Computed values

fluorite CdF2 (Fm-3m), -0.75% uniaxial strain along [111]; HSE06; calculated bandgap energy: 5.15 eV [experiment: unstrained CdF2 (Fm-3m): band gap = 8.0 eV (approximate)]
Cu4Zr2Se3S3 (Cm, No. 8); HISS; calculated bandgap energy: 1.77 eV